DFT results

With r2SCAN, we obtain for K2SiN2 (space group Ibam) a c-axis hole mass m$_h$,c of 0.78 mₑ, a b-axis hole effective mass of 2.3 mₑ and a hole effective mass along a of 6.4 mₑ. With r2SCAN, we obtain for BiInF6 (space group R-3) a m$_h$ (∥ ab) of 2.1 mₑ and a c-axis hole mass m$_h$,c of 1.4 mₑ. Calculations on RbYTe$_4$ (space group P4/nbm, no. 125) with r2SCAN+rVV10 yield a m$_h$ (∥ ab) of 0.26 mₑ and a c-axis hole mass m$_h$,c of 39 mₑ. Calculations on KNaBi$_2$Cl$_8$ (space group P2/m, no. 10) with r2SCAN+rVV10 yield a hole mass along an axis tilted 19° from [101] of 0.71 mₑ, a hole mass along an axis tilted 20° from [10$\bar{1}$] of 3.2 mₑ and a b-axis hole effective mass of 6.3 mₑ. With r2SCAN+rVV10, we obtain for Sn$_2$TeBr$_2$ (space group R$\bar{3}$m, no. 166) a m$_h$ (∥ ab) of 0.52 mₑ and a c-axis hole mass m$_h$,c of 0.76 mₑ. Calculations on C$_{18}$H$_{14}$N$_4$S$_3$ (space group C2/c, no. 15) with r2SCAN+rVV10 yield a c-axis hole mass m$_h$,c of 0.98 mₑ, a b-axis hole effective mass of 32 mₑ and a hole effective mass perpendicular to the bc plane of 35 mₑ. Calculations on Rb3AcU2O9 (space group P-3m1) with r2SCAN yield a m$_h$ (∥ ab) of 1.0 mₑ and a c-axis hole mass m$_h$,c of 1.0 mₑ. With r2SCAN+rVV10, we obtain for Er(OH)2Cl (space group P21/m) a hole effective mass m$_h$* at 7° from [100] of 0.72 mₑ, a hole effective mass at 7 degrees from the direction perpendicular to the ab plane of 3.5 mₑ and a b-axis hole effective mass of 3.9 mₑ. Calculations on Ca$_5$SnBr$_{12}$ (space group C2/m, no. 12) with r2SCAN+rVV10 yield a hole effective mass m$_h$* at 7° from [100] of 4.0 mₑ, a b-axis hole effective mass of 4.0 mₑ and a hole effective mass at 7 degrees from the direction perpendicular to the ab plane of 12 mₑ. Calculations on BaSn(OH)6 (space group P21/c) with r2SCAN yield a c-axis hole mass m$_h$,c of 4.9 mₑ and a b-axis hole effective mass of 13 mₑ. With r2SCAN+rVV10, we obtain for chromium selenide bromide (space group P3m1, no. 156) a m$_h$ (∥ ab) of 2.7 mₑ and a c-axis hole mass m$_h$,c of 0.86 mₑ. With r2SCAN, we obtain for BaTiSiO$_5$ (space group C2/c, no. 15) a valence-band hole effective mass at an angle of 11° to the reciprocal axis a* of 0.90 mₑ, a b-axis hole effective mass of 5.4 mₑ and a hole eff. mass (11° from c) of 6.6 mₑ.